Computed values

r2SCAN molecular dynamics gives the recoil ejection of SiCl from the surface of β-Si3N4(0001) with 6.0 NH2 and 6.0 NH per nm², then modified (NH2 replaced by Cl: 0.7 per nm²) (SiCl launched outward along the surface normal with 37.37 eV, all its atoms at one velocity, 3 Si-N surface bonds, Si 2.30 Å below the highest atom, 1.50 nm² cell at 0 K, single run, the outgoing fragment being the kicked atoms with any ligands still hanging on, minus any that broke away) a KE_⊥ of the departing fragment at 5.08 fs of 34.91 eV, a KE_⊥ of the departing fragment at 10.23 fs of 30.44 eV, a KE_⊥ of the departing fragment at 15.46 fs of 26.65 eV, a KE_⊥ of the departing fragment at 21.62 fs of 23.91 eV, a KE_⊥ of the departing fragment at 26.93 fs of 22.38 eV and a KE_⊥ of the departing fragment at 33.24 fs of 20.56 eV.